triclinic Ga$_6$InAlN$_8$ (No. 1) by DFT-r2SCAN → mean nearest-neighbour (NN) distance of aluminum for a coordination number of 4 1.899 Å
orthorhombic ordered K$_{0.2}$Na$_{0.8}$Cl (No. 71), neutral Cl vacancy defect (site 3 of 3), 30-atom cell by DFT-PBEsol → average nearest-neighbor outward relaxation at the defect site -0.007 Å, largest displacement of a host atom 0.194 Å
rhombohedral lithium indate (No. 166) by DFT-PBEsol → polycrystalline shear modulus in the Voigt-Reuss-Hill approximation 47.00 GPa, isotropic Young's modulus in the Voigt–Reuss–Hill (VRH) scheme 122.2 GPa, elastic stiffness constant C$_{11}$ 239.5 GPa, elastic stiffness constant C$_{12}$ 83.94 GPa, elastic stiffness constant C$_{13}$ 42.48 GPa
trigonal Ga$_3$InAl$_2$N$_3$P$_3$ (No. 157), neutral Ga on the Al site, 36-atom cell by DFT-r2SCAN → calculated gap between the highest occupied and lowest unoccupied levels 0.000 eV
rhombohedral MoSeTe (No. 160), two-dimensional structure, 4 layers by PBE+D3(BJ) (remark: doubtful) → vacuum work function 3.4 eV
cubic ordered PbTe$_{0.75}$Se$_{0.25}$ (No. 221) by rev-vdW-DF2 → Debye temperature from elastic wave velocities 183.2 K
monoclinic CoNbTe$_2$ (No. 14), two-dimensional structure, 1 layer by DFT-r2SCAN → density of states within about 0.2 eV of the Fermi energy 0.697 states/eV per atom
HfGeO4 (I41/a), (001) surface, 8.0 Å film by DFT-r2SCAN → surface energy σ 1.2 J/m2
trigonal Si$_2$CGe (No. 156), B-on-C substitution (site 1 of 2), 1 in 8 by LAK (remark: doubtful: it includes the strain energy of another functional's geometry) → energy of substitution -1.2 eV
hexagonal magnesium monosulfide (No. 186), neutral Mg vacancy defect (site 3 of 4), 64-atom cell, S-rich by r2SCAN+D3(BJ)-ATM (remark: doubtful: it includes the strain energy of another functional's geometry) → E$_{form}$ 3.1 eV
Au5Ag (C2/m) by MACE-MPA-0 (machine-learned potential) → formation enthalpy 0.0 eV/atom
rhombohedral ordered Mg$_{0.8}$Zn$_{0.2}$O (No. 166), neutral Zn vacancy defect, 40-atom cell, from the pure elements by DFT-PBE → E$_{form}$ 5.2 eV